BaGd₂Te₄ in Pnma, #62 by HSE06 -> computed bandgap energy 1.39 eV
Y₂MnIr₂ in Immm, #71 by r2SCAN -> computed bandgap energy 0.00 eV